Simulation summary

Q: What does DFT (LDA) give for a two-dimensional structure of VNbS4?
A: The length of lattice vector a is 3.189 Å, the b-axis length is 5.519 Å, the average nearest-neighbour interatomic distance is 2.351 Å, the thickness d from the bottommost to the topmost atom is 3.087 Å, the distance from vanadium to the closest atom in its first coordination shell is 2.331 Å and the longest V–neighbour distance in the first coordination sphere is 2.346 Å.

Q: What does GW (G0W0 from PBE) give for MgZnHf2O6 (space group R3, no. 146)?
A: The calculated smallest direct gap is 6.268 eV.